Computed values

According to r2SCAN meta-GGA, Sc₂In₂Al₃N₇ in R3m, rhombohedral has an average electron effective mass of 0.60 m_0.

According to GGA-PBEsol, BaZn₂Sn in R-3m, rhombohedral has an incompressibility of 39 GPa.

At the MACE-MPA-0 (machine-learned potential) level, K₃Ta₂BiO₉ in P-3m1, trigonal (ε_biax = +2.25% in the (0001) plane) (remark: without LO-TO splitting) shows a maximum zone-center phonon frequency (no LO-TO splitting) of 770 cm^-1.

At the PET-MAD-S 1.6 (machine-learned potential) level, Ti₂CSi in Imm2, orthorhombic shows an incompressibility of 181 GPa.

According to r2SCAN+SOC, AgBiF₄ in I4₁/amd, tetragonal (ε_biax = +0.8% in the (001) plane) has an elastic strain energy of 0.712 meV/atom and a mean in-plane normal stress in the tension-positive convention of 0.933 GPa.

According to r2SCAN meta-GGA, AgCd₂Ga in R3m, rhombohedral (with the lattice vectors of AgZn₂Ga) has a N(E) within ~0.2 eV of EF of 0.243 states/eV per atom and a mean magnitude of the group velocity on the Fermi surface of 11.01 10⁵ m/s.

According to GGA-PBEsol, K₂LiAs in R3m, rhombohedral has a C33 of 5.11 GPa, a C44 of 8.13 GPa, a Poisson's ratio from the Hill-averaged bulk and shear moduli of 0.195, a longitudinal wave speed cL in a polycrystal of 2.992 km s⁻¹, an aggregate shear-wave velocity VS of 1.842 km s⁻¹ and a Debye temperature from elastic constants of 194.9 K.

At the TM level, VMoPtNi in Pmmm shows a volume per atom of 13.4 A^3/atom.